Simulation summary

Formula & Space group & Case & Method & Result \\
\hline
Nb3AlC & Cmcm & - & DFT (r2SCAN) & magnetization M 0.00 μB/atom \\
phi-Mn$_{3}$Al$_{10}$ & - & - & DFT (r2SCAN) & magnetization M 0.00 μB/atom \\
HfMn$_{3}$ & #156 & - & DFT (r2SCAN) & maximum local magnetic moment 3.97 μB; saturation magnetization 0.00 T; absolute spin polarisation at the Fermi level 0.00 %; energy advantage of parallel spin alignment over the best alternative arrangement -219 meV per magnetic atom \\
thortveitite-type cadmium diarsenate & #12 & - & DFT (r2SCAN) & enthalpy of formation -1.42 eV/atom \\
CaLa3Pt2 & Pmc21 & - & DFT (r2SCAN) & volume per atom 28.6 Å³ per atom \\
Sr$_{2}$Zn$_{3}$Sn$_{6}$(1 5 1) slab & #63 & - & DFT (r2SCAN) & surface energy per unit area 0.63 J/m2 \\
HfCoSi$_{3}$(1 5 1) slab & #65 & spin-unpolarized & DFT (r2SCAN) & surface energy per unit area 1.85 J/m2 \\
Zr$_{8}$Bi(0 4 1) slab & #63 & - & DFT (r2SCAN) & surface energy per unit area 1.58 J/m2 \\